compound & symmetry & case & functional & result & experiment \\
\hline
Pb2TiSnO6 & Pmm2 & +1.5% biaxial strain in the (010) plane & vdW-DF-cx & electron effective mass m* 0.64 m₀ & - \\
alpha-SnSe & Pnma & +0.75% shear strain between [001] and [100] & LDA & reciprocal of the direction-averaged inverse hole effective mass 0.234 m₀ & unstrained SnSe (orthorhombic, Pnma): hole mass = 0.15 m_e (density-of-states) \\
silicon carbide (SiC) & P3m1 & - & CHGNet 0.3.0 (machine-learned potential) & energy per atom referenced to the P63mc structure 0.13 meV/atom & - \\
Ca2TiSiO6 & P4/mmm & - & SevenNet-l3i5+D3(BJ) (machine-learned potential) & lowest zone-center optical phonon frequency (negative if imaginary) -55.11 cm-1 & - \\